First-principles data

crystal & space group & case & method & remark & ω_max(Γ) [1/cm] \\
\hline
InAl₄N₅ & #166 & - & DFT (r2SCAN) & without LO-TO splitting & 817 \\
Ag2CdGeS4 & I-4 & +2.25% biaxial strain in the (001) plane & MACE-MPA-0 (machine-learned potential) & without LO-TO splitting & 329 \\
CuAgB₂S₂Se₂ & #5 & - & DFT (r2SCAN) & without LO-TO splitting & 641 \\
BaSrCa₂Sn₂ & #31 & - & hybrid DFT (HSE06) & without LO-TO splitting & 179 \\
GaAl₄P₅ & #119 & - & DFT (r2SCAN) & without LO-TO splitting & 487 \\
Zn₂SnSiAs₄ & #121 & +1.6% biaxial strain in the (001) plane & DFT (r2SCAN) & without LO-TO splitting & 396 \\
Sc2InYN4 & C2/m & - & PET-OMAD-S+D3(BJ) (machine-learned potential) & without LO-TO splitting & 611 \\
bismuthyl fluoride (BiOF) & #186 & - & DFT (PBEsol) & without LO-TO splitting & 425 \\
SrO4Br2 & Ccce & on the lattice of SrO4Cl2 & HSE06+D3 & without LO-TO splitting & 800 \\
KAg₂SbSe₄ & #121 & +1% biaxial strain in the (100) plane, other dimensions held & DFT (r2SCAN) & without LO-TO splitting & 244 \\
Ge2BiInTe5 & Cm & - & DFT (PBEsol) & doubtful: differences from other cells or methods may come from unequal k-meshes, smearings or other settings; without LO-TO splitting & 157 \\
W₂Ti₂Ge₃Si₅ & #99 & - & SevenNet-l3i5 (machine-learned potential) & without LO-TO splitting & 423 \\